We ran B3LYP-D4/C-PCM on the oxidation of a model Si(100) site by H2O2 in water (Si-Si bond of SiHF-Si, edge of a Si10 cage with H caps) (extra explicit H2O: 3, etchant: 1 mol/L, reaction type: multistep oxidation) (remark: this method missed its lab check) and found that its free energy rise between the two structures that determine the ωB97M-V barrier (25 °C) is 82.6 kJ mol⁻¹.
When the reaction Si-H* + SiMe3Cl → Si-SiMe3* + HCl (ligand exchange on a hydrogen-ended surface) on Si(100)-(2×1), with one H on each dimer atom (1.18 nm² cell) is calculated with r2SCAN+rVV10, the d(Si-Si) of the new bond, product is 2.37 angstrom.